Task: estimate the r2SCAN result for Sc2CrO6 in #121.
Answer: ΔEf -2.88 eV atom⁻¹

Q: What does r²SCAN+U+rVV10 give for Co3Si4O10Cl2 in #12?
A: The ΔEf is -2.38 eV atom⁻¹.

Q: What does r2SCAN give for Ba3Y2Ag2O5Te2 in Cmc21?
A: The ΔEf is -2.54 eV atom⁻¹.

Q: What does r2SCAN give for Sc4C2SCl in #166?
A: The ΔEf is -1.49 eV atom⁻¹.

Q: What does r²SCANh give for Zn7Be24SiTe32 in #215?
A: The ΔEf is -0.46 eV atom⁻¹.

Task: estimate the r2SCAN result for ScB3C3 in #167.
Answer: ΔEf -0.32 eV atom⁻¹

Task: estimate the r²SCAN+rVV10 result for Ti7S13 in P321.
Answer: ΔEf -1.48 eV atom⁻¹

Q: What does r2SCAN give for Co36IrB35 in #1?
A: The ΔEf is -0.20 eV atom⁻¹.